When AgPtO2 in No. 10 is calculated with r²SCAN, the volume per atom is 13.5 Å3/atom.
When HfFe2Si2 in Pbcm is calculated with r²SCAN, the computed band gap is 0.00 eV.
We ran r²SCAN with independent particles and HSE06's gap, where absorption reaches 1 per μm on Th2S3-type Ti2O3 in Pnma (remark: by direct transitions alone, 0.17 eV above the indirect gap) and found that its E(α = 1 μm⁻¹) is 1.06 eV.
We ran r²SCAN on thulium nitride in No. 225 and found that its frequency of the most intense infrared-active mode is 197 cm^-1, its integrated intensity of the strongest infrared band is 4200 km/mol per formula unit, its total IR intensity per unit volume is 153.53 km/mol per Å³, its fraction of the total IR intensity in the strongest line is 100 % and its highest zone-centre vibrational wavenumber excluding the longitudinal-optical (LO) shift is 197 cm^-1.
We ran HSE on α-germanium telluride in No. 160 and found that its computed direct gap Eg^dir is 1.09 eV.
When the (210) surface of K4Si23 in Pm-3n is calculated with r²SCAN, the surface energy is 0.72 J m-2.
When wurtzite-derived orthorhombic zinc tin nitride in No. 33 is calculated with an optimally tuned hybrid with spin-orbit coupling, the computed band gap is 1.33 eV.
We ran r²SCAN, for the best-conducting or the mean polarisation on Ni5B3 in No. 140 (remark: above a zero of ε1 at 3.39 eV that is too damped to count) and found that its ħω_p of the lowest plasmon (most conductive polarisation or polarisation average) is 10.67 eV.